DFT results

YAgCuIn [F-43m] was studied in r2SCAN, where its phonon-limited resistivity at 300 K equals 20 μΩ cm.
Within PBEsol, Ir3Ge [I4/mcm] is found to have a phonon-limited resistivity at 300 K of 75 μΩ cm.